Th3P4-type La₃Te₄ by GGA-PBEsol => shear modulus G 29 GPa, tensile modulus 75 GPa
GaSn₂Bi (space group I4̄2d) by GGA-PBEsol => shear modulus G 18 GPa, tensile modulus 47 GPa
Sr₇Pb₃N₂ (space group I4/mmm) by r²SCAN => shear modulus G 13 GPa, tensile modulus 35 GPa
Ruddlesden-Popper K₃Zn₂F₇ by r2SCAN+rVV10 => shear modulus G 29 GPa, tensile modulus 76 GPa